Calculated properties

K3CdF6 in P2_1/c was studied in DFT (r2SCAN), where its g(EF) equals 0.96 per eV per atom.